Simulation summary

MgPb₂S₃ (magnesium lead sulfide) in P3̄m1, (112̄0)-oriented surface, 12.0 Å slab by HISS (remark: doubtful: it includes the strain energy of another functional's geometry) → surface energy 0.31 J/m2